DFT results

intermetallic Y2Rh3Ga9(010) slab (Cmcm)
functional: r²SCAN
E_vac − E_F: 3.74 eV

intermetallic ScPtZn(130) slab (Cmcm)
functional: r²SCAN
E_vac − E_F: 3.81 eV

In3Se4 (R-3m), (0001) surface
functional: r2SCAN+rVV10
E_vac − E_F: 5.17 eV

Hf5Al3N (P63/mcm), (10-10) surface
functional: r²SCAN
E_vac − E_F: 4.64 eV